| formula | space group | functional | result |
|---|---|---|---|
| Cs3SrPu2O9 | Cm | r2SCAN+U | average Bader volume of Cs 30.0 Å3; average Bader volume of Sr 17.3 Å3; average Bader volume of Pu 13.9 Å3; average Bader volume of O 14.8 Å3 |
| tetragonal Nb-Ir compound Nb$_8$Ir | I4/mmm, tetragonal | r2SCAN | average Bader volume of Nb 16.9 Å3; average Bader volume of Ir 22.2 Å3 |
| orthorhombic La-Mg-Pd compound LaMg$_2$Pd | Cmcm, orthorhombic | r2SCAN | average Bader volume of La 27.0 Å3; average Bader volume of Mg 13.2 Å3; average Bader volume of Pd 41.9 Å3 |
| tetragonal Rb$_2$PtI$_2$Cl$_4$ | I4/mmm, tetragonal | r2SCAN+rVV10 | average Bader volume of Rb 28.7 Å3; average Bader volume of Pt 15.6 Å3; average Bader volume of I 41.9 Å3; average Bader volume of Cl 29.8 Å3 |
| triclinic C$_{12}$H$_8$AgAsF$_6$N$_4$S | P-1, triclinic | r2SCAN+rVV10 | average Bader volume of F 14.9 Å3 |
| monoclinic C$_{14}$H$_{10}$O$_5$ | C2/c, monoclinic | r2SCAN+rVV10 | average Bader volume of C 9.9 Å3; average Bader volume of H 5.3 Å3; average Bader volume of O 16.5 Å3 |
| tetragonal CuIn$_2$AsSe$_2$ | I-4m2, tetragonal | r2SCAN+rVV10 | average Bader volume of Cu 15.7 Å3; average Bader volume of In 22.1 Å3; average Bader volume of As 32.0 Å3; average Bader volume of Se 30.6 Å3 |
| Na2Mg(SO3)2·2H2O | P-1 | r2SCAN+rVV10 | average Bader volume of Na 8.8 Å3; average Bader volume of Mg 4.6 Å3; average Bader volume of H 1.5 Å3; average Bader volume of S 14.3 Å3; average Bader volume of O 16.2 Å3 |
| monoclinic Cr-Rh-Ir compound Cr$_2$Rh$_6$Ir | C2/m, monoclinic | r2SCAN | average Bader volume of Cr 9.6 Å3; average Bader volume of Rh 14.6 Å3; average Bader volume of Ir 16.3 Å3 |
| monoclinic zinc scandium selenide (ZnSc$_6$Se$_5$) | C2/m, monoclinic | r2SCAN | average Bader volume of Zn 28.5 Å3; average Bader volume of Sc 11.7 Å3; average Bader volume of Se 29.4 Å3 |
| LaMn2B6 | Immm | r2SCAN | average Bader volume of La 17.7 Å3; average Bader volume of Mn 9.0 Å3; average Bader volume of B 8.5 Å3 |
| cubic Li-Au-Tl compound Li$_2$AuTl | F-43m, cubic | r2SCAN | average Bader volume of Li 3.9 Å3; average Bader volume of Au 33.3 Å3; average Bader volume of Tl 30.3 Å3 |